Calculated properties

MoS4Ta (P-6m2, #187), uniaxial ε_[0001] = -1.5%, ε_⊥ = 0 / r2SCAN-L / electronic density of states near the Fermi level (within about 0.2 eV): 0.413 states/eV per atom
BaCdPt (P4/nmm, #129), +1.2% (001) biaxial strain / OFR2 / electronic density of states near the Fermi level (within about 0.2 eV): 0.283 states/eV per atom
AgNb3 (Pm-3n, #223) / r2SCAN / electronic density of states near the Fermi level (within about 0.2 eV): 1.423 states/eV per atom / Voigt–Reuss–Hill shear modulus: 53.60 GPa / E_VRH: 145.8 GPa / elastic constant C11: 293.9 GPa / elastic constant C12: 113.5 GPa / elastic constant C44: 37.29 GPa
GaSe (Fm-3m, #225) / rev-vdW-DF2 / electronic density of states near the Fermi level (within about 0.2 eV): 0.438 states/eV per atom / avg. Fermi velocity v_F: 9.337 10⁵ m/s
HfTe2 (P63mc, #186) / optB88-vdW / electronic density of states near the Fermi level (within about 0.2 eV): 0.263 states/eV per atom
NiAs-type IrSn (P63/mmc), +1.5% biaxial strain in the (11-20) plane / r2SCAN / electronic density of states near the Fermi level (within about 0.2 eV): 0.370 states/eV per atom / avg. Fermi velocity v_F: 8.247 10⁵ m/s / strain energy: 6.426 meV per atom / mean biaxial stress (tension positive): 3.329 GPa
CuNb (Pm-3m, #221), at the lattice parameters of CuHf / PBEsol / electronic density of states near the Fermi level (within about 0.2 eV): 0.727 states/eV per atom / avg. Fermi velocity v_F: 3.660 10⁵ m/s
Sc3Cu4 (I4/mmm), +1.6% biaxial strain in the (001) plane, other dimensions held / PBEsol / electronic density of states near the Fermi level (within about 0.2 eV): 0.752 states/eV per atom / spin polarization near E_F: 35.66 % / maximum local spin moment: 0.178 μ_B / strain energy: 5.270 meV per atom / mean biaxial stress (tension positive): 3.132 GPa
BV2 (I4/mcm, #140) / LDA / electronic density of states near the Fermi level (within about 0.2 eV): 0.607 states/eV per atom
NiS6Ti3 (R-3, #148), -0.8% (0001) biaxial strain / PBEsol / electronic density of states near the Fermi level (within about 0.2 eV): 0.359 states/eV per atom / strain energy: 1.476 meV per atom / mean biaxial stress (tension positive): -1.624 GPa
HfMoO5 (Amm2, #38), P = 2 GPa / TM (remark: doubtful: the average over energy may be far from the value at the Fermi level itself, and can even change the other way) / electronic density of states near the Fermi level (within about 0.2 eV): 0.319 states/eV per atom
Ni2Pd6Ta (C2/m, #12) / r2SCAN / electronic density of states near the Fermi level (within about 0.2 eV): 0.842 states/eV per atom
TaWMo3 (Cm), -3.6% biaxial strain in the (001) plane / PBEsol / electronic density of states near the Fermi level (within about 0.2 eV): 0.474 states/eV per atom / strain energy: 55.17 meV per atom / mean biaxial stress (tension positive): -15.59 GPa
NaFeP (P4/nmm), at 4.5 GPa / LDA / electronic density of states near the Fermi level (within about 0.2 eV): 0.416 states/eV per atom
AuCu3Mg2 (R-3m, #166) / optB88-vdW / electronic density of states near the Fermi level (within about 0.2 eV): 0.410 states/eV per atom
PPtY (P-6m2, #187) / PBEsol / electronic density of states near the Fermi level (within about 0.2 eV): 0.387 states/eV per atom / avg. Fermi velocity v_F: 5.352 10⁵ m/s / Voigt–Reuss–Hill shear modulus: 55.08 GPa / E_VRH: 146.0 GPa / elastic constant C11: 260.0 GPa / elastic constant C12: 165.6 GPa
Bi2Ir (C2/m, #12) / PBEsol / electronic density of states near the Fermi level (within about 0.2 eV): 0.517 states/eV per atom / Voigt–Reuss–Hill shear modulus: 16.12 GPa / E_VRH: 43.83 GPa / ν_H: 0.359 / polycrystalline longitudinal sound velocity: 2.340 km/s / speed of sound (shear waves, polycrystal): 1.096 km/s
GeInPt5 (P4/mmm, #123), +1.5% (001) biaxial strain / HSE06 / electronic density of states near the Fermi level (within about 0.2 eV): 0.373 states/eV per atom / strain energy: 6.129 meV per atom / mean biaxial stress (tension positive): 3.945 GPa
Pt4MgGa5 (Cm), -1% uniaxial strain along [001] / MS-B86bl / electronic density of states near the Fermi level (within about 0.2 eV): 0.252 states/eV per atom
BBi2Ni6 (Fm-3m, #225), uniaxial ε_[110] = +1%, ε_⊥ = 0 / PBEsol / electronic density of states near the Fermi level (within about 0.2 eV): 0.906 states/eV per atom / strain energy: 0.641 meV per atom / uniaxial normal stress (compression negative): 1.734 GPa
AgAuGa4Pt2 (Pm, #6), -1% (010) biaxial strain / HSE06 / electronic density of states near the Fermi level (within about 0.2 eV): 0.218 states/eV per atom / strain energy: 0.939 meV per atom / mean biaxial stress (tension positive): -0.987 GPa
Ge3SiC2 (P1), at 5 GPa / AM05 / electronic density of states near the Fermi level (within about 0.2 eV): 0.087 states/eV per atom
V2MoGe2 (P4/mbm), +2% biaxial strain in the (110) plane / r2SCAN+SOC / electronic density of states near the Fermi level (within about 0.2 eV): 0.814 states/eV per atom
Cu2Te (Cmcm, #63), -1% (010) biaxial strain / r2SCAN+D4+SOC / electronic density of states near the Fermi level (within about 0.2 eV): 0.423 states/eV per atom / strain energy: 0.436 meV per atom / mean biaxial stress (tension positive): -0.377 GPa